First-principles data

rhombohedral ordered GaSe0.5S0.5 (R3m) ((0001) biaxial strain, ε = -1%) was studied in rev-vdW-DF2, where its volume equals 23.0 Å³/atom.
Ge9Sn (I-4) was studied in r²SCAN, where its volume equals 24.0 Å³/atom.